Tm2Pd2In (P4/mbm) by DFT-r2SCAN → single-crystal elastic constant C11 146 GPa, single-crystal elastic constant C12 78.9 GPa, single-crystal elastic constant C13 77.7 GPa, single-crystal elastic constant C33 131 GPa, single-crystal elastic constant C44 46.3 GPa, single-crystal elastic constant C66 42.5 GPa
La3ScGa2 (Ibam) by DFT-r2SCAN → rigidity modulus 19.0 GPa, modulus of elasticity 50.1 GPa, Poisson's ratio ν 0.32, density 5.75 g/cm^3, incompressibility K 45.9 GPa, elastic anisotropy (universal index) 0.65